First-principles data

At the PET-MAD-S 1.6 (machine-learned potential) level, carbon on the nitrogen site (C_{N}) in MoW2N3 (R32) (substituted fraction x = 1/12) shows a substitution energy E_sub of 0.0 eV.
At the PET-OMat-S (machine-learned potential) level, potassium on the silver site (K_{Ag}) in LiAgGa2Te4 (I-4) (substituted fraction x = 1/4) shows a substitution energy E_sub of -0.6 eV.
According to PBE+D3(BJ), bromine on the selenium site (Br_{Se}) in W2Mo2S7Se (P3m1) (substituted fraction x = 1/4) has a substitution energy E_sub of 1.1 eV.
At the DFT-PBEsol level, Cd substituting for As in K2As2SnS6 (P-3) (1 in 6) shows a substitution energy E_sub of 1.0 eV.
At the optB88-vdW level, Bi substituting for Se in GeSb2Se2Te2 (R-3m) (1 in 8) (remark: doubtful: it includes the strain energy of another functional's geometry) shows a substitution energy E_sub of 0.9 eV.
According to PET-OMAD-S (machine-learned potential), tin on the indium site (Sn_{In}) in InGaN2 (P-4m2) (-0.5% biaxial strain in the (001) plane (indexed on the ordered cell), 1 in 8) has a substitution energy E_sub of 0.0 eV.
According to MACE-MPA-0 (machine-learned potential), nitrogen on the boron site (N_{B}) in YB2C2 (C2/m) (substituted fraction x = 1/12) has a substitution energy E_sub of 3.1 eV.
At the DFT-PBEsol level, indium on the silicon site (In_{Si}) in Mn5Si3-type Y5Si3 (substituted fraction x = 1/12) shows a substitution energy E_sub of 1.0 eV.